{"compound": "orthorhombic B4Cr2InTa", "space_group": "Pmmm", "method": "r2SCAN+rVV10", "density of states within about 0.2 eV of the Fermi level [states/eV per atom]": 0.448}